Computed values

r²SCAN+rVV10 gives the 197Au Mössbauer parameters of AuFrH2 (R-3m, #166) a quadrupolar splitting for Au of -10.86 mm/s, an EFG tensor eigenvalue V_zz for Au of -102 ×10²¹ V/m² and an Au-site field-gradient asymmetry parameter of 0.00.